Simulation summary

Task: estimate the detailed balance with unit sticking on rev-vdW-DF2 result for CH2NH adsorbed on Si/Ti-terminated Ti5Si3(0001) (remark: this method missed its lab check on binding energies; the program warned about an electronic state).
Answer: base-10 logarithm of the desorption rate constant in s⁻¹ at 200 °C -12.0, base-10 logarithm of the desorption rate constant in s⁻¹ at 300 °C -6.8 and base-10 logarithm of the desorption rate constant in s⁻¹ at 400 °C -3.2

Task: estimate the HSE06 result for a defect pair of C substituting for Si and B substituting for Si in β-silicon nitride (charge-state-specific ground-state geometry) (remark: the supercell may bias an open shell's anisotropy; not checked against measurements).
Answer: algebraically smallest eigenvalue of Pij, the elastic dipole tensor, in the 0 charge state (positive if the crystal expands) -32.1 eV, middle principal value of the elastic dipole tensor Pij at q = 0 (positive = expands the crystal) -20.7 eV and maximum eigenvalue of the elastic dipole tensor Pij for q = 0 (positive = expansive) -4.5 eV

Task: estimate the optB88-vdW//rev-vdW-DF2 result for the reaction of adsorbed BCl with adsorbed H to form adsorbed HCl and adsorbed B on iridium (111) (remark: not checked against measurements).
Answer: reaction energy relative to isolated adsorbed species, without coadsorbate interactions 1.82 eV

Task: estimate the rev-vdW-DF2 result for the reaction CHNH2* → NH2* + CH* on Mo(110) (remark: this method missed its lab check).
Answer: reaction barrier measured from the adsorbed reactant 0.63 eV

Task: estimate the harmonic transition-state theory on r2SCAN+rVV10//rev-vdW-DF2 result for the reaction RuCp2* → Ru(Cp)* + (Cp)* on Ru(0001) precovered with 1.3 (Cp) per nm² (periodic surface cell of 1.59 square nanometres) (remark: the same calculation in rev-vdW-DF2 missed its lab check on clean surfaces' barriers; DFT didn't follow the whole path; may be too fast, as any rise to the separated fragments isn't counted).
Answer: log10(kf/s⁻¹) at 200 °C 0.4, log10(kf/s⁻¹) at 300 °C 2.5, log10(kf/s⁻¹) at 400 °C 4.0 and log10 of the reactive sticking probability at 300 °C, assuming no blocking by the layer -6.3

Task: estimate the r2SCAN + Landauer transport result for the Σ53 (950)[001] symmetric tilt grain boundary in fcc Cu (remark: this method missed its lab check).
Answer: specific resistance 0.138 fΩ m², electron reflection coefficient R (mean) 13.8 % and conductance per area from the Landauer formula 1.000 ×10¹⁵ S/m²

Task: estimate the HSE06 result for a defect pair of a vacancy on the Si sublattice and Cl substituting for C in 4H-silicon carbide (4H polytype, charge 0, spin 1/2, on the hexagonal site of C and the quasi-cubic site of Si, about C1 symmetry, nucleus: Si with 4 C at 1.83 to 1.90 Å, 1.83 Å from the atom with the most spin) (remark: the isotropic part lacks core polarization).
Answer: isotropic hyperfine constant a(²⁹Si) 33.6 MHz and axial component b of the ²⁹Si hyperfine tensor (A∥ = a + 2b) 0.95 MHz

Q: What does r2SCAN-D4//PBE0-D3(BJ) give for the gas-phase reaction Ti(NEt2)(OMe)3 → Ti(NEt2)(OMe)2 + OMe (remark: not checked against measurements)?
A: The BDE at 298 K is 399.0 kJ mol⁻¹.

Q: What does RPBE//r2SCAN+rVV10 give for the reaction H* + Cl* → HCl(g) (recombinative desorption) at the two atoms of one dimer (Ge-H and Sn-Cl) on otherwise H-covered Ge(001)-2×1 (2.56 nm² cell) (remark: r2SCAN+rVV10 missed its lab check on barriers)?
A: The forward reaction barrier, Ea,fwd is 1.47 eV, the Eb,rev referenced to the adsorbed products is 0.13 eV and the Ea,overall incl. desorption (largest energy increase from any state to a later one) is 1.47 eV.

Q: What does r2SCAN+rVV10 with PBEsol's Born charges and ε∞ give for TiO2 in the anatase structure with Ti-site substitution of 1 Si per 8 f.u. ((001)-oriented film under 0% biaxial strain, space group P-42m, axes of the ideal anatase cell with a ≤ b, single domain, 0 K, constant strain) (remark: this method missed its lab check)?
A: The large-signal out-of-plane permittivity over ±1 MV/cm is 23.9, the out-of-plane ΔP at 1 MV/cm is 2.03 μC/cm² and the energy-storage density W at 1 MV/cm normal to the film is 1.01 J/cm³.

Task: estimate the rev-vdW-DF2 result for the reaction CH2NH* → CH2* + NH* on Rh(111).
Answer: C-N separation at the saddle point for the dissociating bond 2.04 angstrom, ν‡ (magnitude of the imaginary frequency, fixed slab) 540 cm^-1, net charge on the adsorbate at the saddle point (Bader partitioning) -0.50 e and ZPE difference between transition state and initial state -0.11 eV

Q: What does TASK give for a dangling bond on a twofold-coordinated N atom (two Si neighbors) close to the SiO2/Si3N4 interface (6.0 angstroms inside the Si3N4 (amorphous) from interface 2) (remark: one site in one model; shallow levels aren't counted)?
A: The preferred charge state for a Fermi level at the valence band top of amorphous Si3N4 is 0.00 e and the stable charge state with the Fermi level at the conduction band minimum of a-Si3N4 is -1 e.

Q: What does rev-vdW-DF2 give for the elementary step CO2* + * → CO* + O* on tetragonal WSi2(112) with Si termination (remark: not checked against measurements; the surface itself rearranges)?
A: The reaction energy relative to isolated adsorbed species, without coadsorbate interactions is -0.04 eV.

Q: What does HSE06-D3(BJ)//r2SCAN+rVV10 give for MoO2Cl2 adsorbed on a full inhibitor layer of methanesulfonic acid (bound by MeSO3H + OH* → CH3SO3* + H2O; 3.4 per nm²) on amorphous SiO2 with 4.1 OH per nm² (1.45 nm² cell) (remark: not checked against measurements; one patch of a glass that a learned potential made; the slab has a lower form)?
A: The molecular adsorption energy (negative if bound) is -0.71 eV.

Q: What does HSE06 on r2SCAN geometries give for an O atom (bonded to 3 In and 1 Zn; 3.67 Å from the defect) at an O vacancy (charge +2; the missing O was bonded to 1 In, 1 Ga and 1 Zn; nearest metals Zn at 2.0 Å, Ga at 2.5 Å, In at 2.5 Å, Zn at 3.2 Å and Ga at 3.6 Å) in a-InGaZnO (In:Ga:Zn = 4:2:3) (remark: such values missed their lab check; a learned potential made the glass)?
A: The ¹⁷O NMR quadrupolar coupling parameter C_Q is 1.21 MHz.

Task: estimate the HISS result for a Si dangling bond (backed by three Si, a centre of the Pb family) near the interface of Si2N2O layer on Si(001) (0.8 Å into the Si from interface 1, total charge 0, reaction: Si-H → H in one of that atom's back bonds) (remark: one path at one site in one model; the products have a lower arrangement; the same calculation in HSE06 missed its lab check).
Answer: energy of the transition state relative to the final state 0.09 eV and reaction energy, ΔE 1.81 eV